Computed values

amorphous indium-gallium oxide (2:1 In:Ga), In atom (bonded to 5 O and 2 H; to 6 O without the defect; 2.04 Å from the defect) at an O vacancy holding two H (charge 0; as two H on metals; the missing O was bonded to 2 In and 2 Ga; nearest metals In at 1.9 Å, Ga at 2.1 Å, In at 2.1 Å, Ga at 2.9 Å and Ga at 3.4 Å)
functional: DFT (r2SCAN)
remark: not checked against measurements; a learned potential made the glass; includes a lasting rearrangement of the glass; with the core hole its sign may differ
ΔEB(In 1s, initial state) with respect to the pristine-film In average: 0.19 eV
initial-state indium 1s core-electron binding energy minus that of the same atom without the defect: 0.59 eV